DFT results

formula	system	theory	remark	ionization potential [eV]
ordered Ga0.5Al0.5Te	free-standing 2D crystal, biaxial in-plane strain ε = -0.8%	PBEsol+SOC	doubtful	5.13
ordered SnS0.5Se1.5	free-standing 2D crystal	HSE06@PBE	doubtful	6.57
GeSb2Se4	free-standing 2D crystal, -1% in-plane uniaxial strain perpendicular to the shortest lattice vector	rev-vdW-DF2	doubtful	5.02
HfZrS4	sheet, +0.8% uniaxial strain along a shortest lattice vector	PBEsol	-	6.33